Calculated properties

Nb₂Co₂Al in C2/m by HSE06 -> average volume per atom 14 Å³/atom